At the DFT-HSE06 level, N_Si + H near the SiO$_{2}$/Si(001) interface (model 3) (in the amorphous SiO$_{2}$, 0.8 Å away from interface 1) (remark: one site in one model; one charge is only metastable; the passivant doesn't stay bonded at the defect; its rebonding leaves an atom further out short of a bond; its depth differs with its charge; this method missed its lab check) shows an E$_{t}$ − E$_{v}$ (-1/-2), Si of 2.24 eV. According to DFT-HSE06, Hf_Si near the HfO$_{2}$/Si(001) interface (at 0.4 Å from interface 2 into a-HfO$_{2}$ (bottom Si(001) face / a-HfO$_{2}$), site bonded to 2 O plus 2 Si) (remark: one site in one model; one charge is only metastable; the glass itself may hold the carrier; includes a wider rearrangement of the stack; this method missed its lab check) has an E$_{t}$ − E$_{v}$ (0/-1), Si of 1.70 eV, a CTL (0/-1) depth below the Si CBM of -0.57 eV, a (0/-1) charge transition level above the VBM of amorphous HfO$_{2}$ of 4.55 eV and a depth of the (0/-1) defect level below the conduction band edge of amorphous HfO$_{2}$ of 1.00 eV.